DFT results

When orthorhombic Nb3B4 [Immm] (biaxially strained by -3% in the (001) plane) is calculated with r2SCAN, the near-Fermi-level density of states (DOS, window half-width ≈ 0.2 eV) is 0.272 states/eV per atom.
When cubic AgCd [Fd-3m] is calculated with r2SCAN, the near-Fermi-level density of states (DOS, window half-width ≈ 0.2 eV) is 0.247 states/eV per atom and the Fermi-surface average of vF is 15.26 10⁵ m/s.
We ran TPSS on WGeSi [I4mm] and found that its near-Fermi-level density of states (DOS, window half-width ≈ 0.2 eV) is 0.136 states/eV per atom.
We ran PBEsol on C15 ZrV2 (biaxially strained by -1.2% in the (001) plane) and found that its near-Fermi-level density of states (DOS, window half-width ≈ 0.2 eV) is 1.844 states/eV per atom, its energy difference ΔE with respect to the unstrained lattice is 1.356 meV/atom and its average in-plane normal stress (+ tensile, − compressive) is -1.019 GPa.
When anatase IrO2 [I41/amd] is calculated with r2SCAN, the near-Fermi-level density of states (DOS, window half-width ≈ 0.2 eV) is 0.585 states/eV per atom, the Hill shear modulus is 81.73 GPa, the VRH-averaged elastic modulus E is 217.5 GPa, the E − E_rutile is 318.4 meV/atom, the isotropic Poisson ratio (VRH) is 0.331 and the vL (polycrystal) is 5.602 km/s.
When monoclinic Co2Pt2PdNi [C2/m] (+1% (001) biaxial strain, out-of-plane dimension fixed) is calculated with BLYP, the near-Fermi-level density of states (DOS, window half-width ≈ 0.2 eV) is 1.133 states/eV per atom, the spin polarization P close to the Fermi level is -64.11 % and the largest single-site spin moment (m_max) is 1.920 μ_B.
We ran PBEsol on cubic In4Se3S [Pm-3m] (+3% uniaxial deformation along [111]) and found that its near-Fermi-level density of states (DOS, window half-width ≈ 0.2 eV) is 0.497 states/eV per atom and its uniaxial stress σ (positive in tension) is 1.062 GPa.
We ran PBEsol on cubic NiHg [Pm-3m] and found that its near-Fermi-level density of states (DOS, window half-width ≈ 0.2 eV) is 0.606 states/eV per atom and its Fermi-surface average of vF is 5.285 10⁵ m/s.